Formula	Symmetry	Theory	Formation energy per atom [eV per atom]
WAlO4	C2/m, No. 12	GGA-PBEsol	-2.56
CsHg2GaTe4	I222	HSE	-0.55